{"compound": "rhombohedral intermetallic CaNiCu2", "space_group": "R-3m, no. 166", "method": "r²SCAN", "room-temperature resistivity [μΩ·cm]": 16.0}
{"compound": "hexagonal SmPtAs (samarium platinum arsenide)", "space_group": "P63/mmc, no. 194", "method": "r²SCAN", "room-temperature resistivity [μΩ·cm]": 53.0}